Computed values

formula	case	method	remark	Ga 1s XPS binding energy shift (initial-state approximation) referenced to the mean of all Ga sites in the defect-free film [eV]	Ga 1s binding energy shift in the initial-state approximation, relative to the same atom without the defect [eV]
amorphous InGaZnO₄ with a low mass density of 5.53 g cm⁻³	Ga atom (bonded to 5 O; 3.74 Å from the defect) at an O vacancy (charge 0; the missing O was bonded to 2 In and 1 Ga; nearest metals Ga at 1.2 Å, In at 1.8 Å, In at 2.6 Å, Ga at 3.3 Å and Zn at 3.6 Å)	r2SCAN	not checked against measurements; a learned potential made the glass; with the core hole its sign may differ	-0.72	-0.15